Calculated properties

- Al₂As₅BGaIn (Cm): PET-OMAD-S (machine-learned potential) G$_{Hill}$ 39.33 GPa, Young's modulus E in the Hill approximation 99.43 GPa, Poisson's ratio (Voigt–Reuss–Hill average) 0.264, Vickers hardness (empirical model) 5.939 GPa, v$_{L}$ (polycrystal) 5.062 km/s, transverse sound velocity v$_{t}$ of the polycrystalline aggregate 2.867 km/s